compound	space group	theory	total (electronic + ionic) dielectric constant
TlYO3	Ibca	r²SCAN	16.3